Compound & Symmetry & Case & Functional & Distance from the Ta atom to its nearest neighbour, O (charge -1) [Å] & Displacement of the Ta atom from the lattice site (charge -1) [Å] \\
\hline
rhombohedral LaAlO3 & R-3c & Ta on Al's site & DD-RSH-CAM & 2.08 & 0.00 \\